{"formula": "TiO2 (anatase)", "case": "(101) epilayer, biaxial strain 0%, SG I41/amd, parent anatase axes", "xc": "GGA-PBEsol", "remark": "the same calculation in PBEsol on the r2SCAN+rVV10 structure missed its lab check", "ε_∞,aa": 6.86, "ε_∞ (E ∥ b)": 6.86, "ε_∞ (E ∥ c)": 6.28}